First-principles data

KCuWN$_{2}$ in P$\bar{4}$m2 was studied in DFT-PBEsol, where its near-Fermi-level density of states (DOS, window half-width ≈ 0.2 eV) equals 0.591 states/eV per atom.
YPtAl in P$\bar{6}$2m was studied in LAK (remark: doubtful), where its near-Fermi-level density of states (DOS, window half-width ≈ 0.2 eV) equals 0.625 states/eV per atom.
Fe2Co2N in P4/mmm was studied in DFT (LDA), where its near-Fermi-level density of states (DOS, window half-width ≈ 0.2 eV) equals 1.084 states/eV per atom, its spin polarisation in the vicinity of the Fermi level equals -22.48 % and its maximum local spin moment equals 2.154 μB.
Lu$_{2}$Pd$_{2}$Pb in P4/mbm was studied in DFT-r2SCAN, where its near-Fermi-level density of states (DOS, window half-width ≈ 0.2 eV) equals 0.487 states/eV per atom.
L21 MnNi$_{2}$Al was studied in DFT-r2SCAN, where its near-Fermi-level density of states (DOS, window half-width ≈ 0.2 eV) equals 0.640 states/eV per atom, its Fermi velocity averaged over the Fermi surface equals 4.577 10⁵ m/s, its spin polarisation in the vicinity of the Fermi level equals -47.34 % and its maximum local spin moment equals 3.669 μB.
Co$_{3}$NiSi$_{4}$ in R3 (keeping the Co$_{3}$PdSi$_{4}$ lattice) was studied in DFT-r2SCAN, where its near-Fermi-level density of states (DOS, window half-width ≈ 0.2 eV) equals 0.406 states/eV per atom.
Cu4Al3 in C2/m (+2% biaxial strain in the (001) plane) was studied in DFT-PBEsol, where its near-Fermi-level density of states (DOS, window half-width ≈ 0.2 eV) equals 0.271 states/eV per atom, its strain energy equals 2.773 meV/atom and its average of the two in-plane principal stresses (tension taken as positive) equals 1.302 GPa.
BaSrO2 in R-3m was studied in DFT-PBEsol, where its near-Fermi-level density of states (DOS, window half-width ≈ 0.2 eV) equals 0.695 states/eV per atom and its Fermi velocity averaged over the Fermi surface equals 1.842 10⁵ m/s.
When Ge (Fd-3m) is measured, the shear modulus is 55 GPa (polycrystal, 298 K), the Young's modulus is 130 GPa, the C11 is 128.9 GPa (single crystal, 298 K), the C12 is 48.23 GPa (single crystal, 298 K) and the C44 is 66.8 GPa (single crystal, 298 K). Within DFT-PBEsol, diamond-cubic Ge in Fd-3m is found to have a near-Fermi-level density of states (DOS, window half-width ≈ 0.2 eV) of 0.018 states/eV per atom, a Hill shear modulus of 47.89 GPa, a Young's modulus (Voigt–Reuss–Hill average) of 116.3 GPa, an elastic stiffness c11 of 115.0 GPa, an elastic stiffness c12 of 44.22 GPa and an elastic stiffness c44 of 58.65 GPa.
Within DFT-PBEsol, MoRu2Al in Fm-3m (on the lattice of NbRu2Al) is found to have a near-Fermi-level density of states (DOS, window half-width ≈ 0.2 eV) of 0.977 states/eV per atom, a Fermi velocity averaged over the Fermi surface of 2.389 10⁵ m/s, a Hill shear modulus of 80.34 GPa, a Young's modulus (Voigt–Reuss–Hill average) of 215.5 GPa, an elastic stiffness c11 of 300.9 GPa and an elastic stiffness c12 of 189.4 GPa.
Within DFT-PBEsol, YNbCoAu in Amm2 (P = 6 GPa) (remark: doubtful: the average over energy may be far from the value at the Fermi level itself, and can even change the other way) is found to have a near-Fermi-level density of states (DOS, window half-width ≈ 0.2 eV) of 0.529 states/eV per atom.
Within SCAN, InAlPSb in R3m ((0001)-plane biaxial strain: +2%) is found to have a near-Fermi-level density of states (DOS, window half-width ≈ 0.2 eV) of 0.026 states/eV per atom.
NbTi$_{3}$Si$_{4}$ in Pmmm was studied in PW91, where its near-Fermi-level density of states (DOS, window half-width ≈ 0.2 eV) equals 0.618 states/eV per atom.
Within PBE+D3, In$_{2}$Al$_{2}$O$_{3}$S$_{3}$ in R3 is found to have a near-Fermi-level density of states (DOS, window half-width ≈ 0.2 eV) of 0.156 states/eV per atom.
HfTaN$_{2}$ in P$\bar{6}$m2 was studied in WC, where its near-Fermi-level density of states (DOS, window half-width ≈ 0.2 eV) equals 0.315 states/eV per atom and its Fermi velocity averaged over the Fermi surface equals 5.029 10⁵ m/s.
A sheet of NbSe2 (+1.2% biaxial strain in its plane) was studied in SCAN, where its near-Fermi-level density of states (DOS, window half-width ≈ 0.2 eV) equals 0.910 states/eV per atom, its strain energy equals 3.754 meV/atom and its average in-plane stress σ$_{2D}$ (+ tensile, − compressive) equals 1.522 N/m.